Computed values

compound	symmetry	case	method	remark	result
AlInSc₂N₄	P4mm	-	r2SCAN	-	theoretical smallest valence-to-conduction band gap at the same k-point 0.816 eV
Zn₂Cd₃Te₅	Imm2	-	r2SCAN	-	m_e* 0.10 m_0
scandium oxysulfide	P3̄m1	-	MVS	-	theoretical energy gap 2.6 eV
ZnPdSr₂N	P4/mmm	-	r2SCAN	-	V/N 22 Å³ per atom
barium disulfide	I4/mcm	-	PBEsol	-	second-order elastic constant C33 82.66 GPa; second-order elastic constant C44 20.74 GPa; Poisson's ratio (Voigt–Reuss–Hill average) 0.317; polycrystalline P-wave velocity 4.220 km/s; isotropic aggregate V_S 2.185 km/s; θ_D^el 244.4 K
GaBiSeTe₂	R3̄m	-	LDA	-	DOS near E_F (about ±0.2 eV) 0.102 states/eV per atom
AuV₂	C2/m	-0.8% uniaxial strain along [001]	r2SCAN	-	lattice parameter a 9.376 angstrom; cell length b 3.185 angstrom; c-axis lattice parameter 6.146 angstrom; density 11.34 g cm⁻³; mean NN distance 2.552 angstrom; shortest Au–neighbor distance in the first coordination shell 2.723 angstrom
Ag2HgSiSeTe3	Cm	-	PBEsol	-	V/N 29 Å³ per atom
Sc₂LaCs₃S₆	Cm	-	PBEsol	doubtful	hole effective mass (harmonic mean over directions) 0.709 m_0
HgP₂	Pna2₁	-	PBEsol	-	m_e* 0.18 m_0
AlGaSc₂N₄	P4/mmm	at 1.5 GPa	r2SCAN	without LO-TO splitting	maximum zone-center phonon frequency (no LO-TO splitting) 758 1/cm
In₃Pd₂	P3̄m1	+2.4% uniaxial strain along [0001], other dimensions held	r2SCAN	-	mean NN distance 2.785 angstrom; longest In bond length in the first coordination shell 3.317 angstrom
ZnMnBaF₆	P312	-	rMS-RPBEl	-	max. atomic spin moment m_s 4.632 Bohr magnetons
BAlAs2	Pmm2	-3% biaxial strain in the (001) plane	PBEsol	-	softest optical mode frequency at q = 0 (negative if unstable) 51.00 1/cm
NaRb₅SOTe	P4mm	-	LDA	-	heat of formation -1.1 eV atom⁻¹
Sc2S	P4/nmm	-	MACE-MPA-0 (machine-learned potential)	-	V/N 20 Å³ per atom